Formula, Space group, Functional, Remark, Result
GeSi5, P2/m, DFT (PBEsol), -, G_VRH 60.17 GPa; isotropic Young's modulus in the Voigt–Reuss–Hill (VRH) scheme 147.6 GPa; isotropic Poisson ratio (VRH) 0.226; estimated Vickers hardness (empirical correlation) 9.086 GPa; longitudinal sound speed in the polycrystalline material 7.682 km s⁻¹
AlGa2PBi2, I-4m2, SevenNet-l3i5 (machine-learned potential), -, G_VRH 17.12 GPa; isotropic Young's modulus in the Voigt–Reuss–Hill (VRH) scheme 45.65 GPa; elastic constant C11 61.66 GPa; elastic constant C12 34.62 GPa; elastic constant C13 37.93 GPa; elastic constant C33 65.84 GPa
ZnV2Zr3, P4/mmm, PET-OMAD-S (machine-learned potential), not the ground state, G_VRH 20.40 GPa; isotropic Young's modulus in the Voigt–Reuss–Hill (VRH) scheme 57.61 GPa; elastic constant C11 123.7 GPa; elastic constant C12 104.5 GPa; elastic constant C13 101.6 GPa; elastic constant C33 119.3 GPa
KBrCl2, R-3m, PET-MAD-S 1.6 (machine-learned potential), -, G_VRH 3.60 GPa; isotropic Young's modulus in the Voigt–Reuss–Hill (VRH) scheme 9.97 GPa; elastic constant C11 19.43 GPa; elastic constant C12 14.75 GPa; elastic constant C13 7.73 GPa; elastic constant C33 32.86 GPa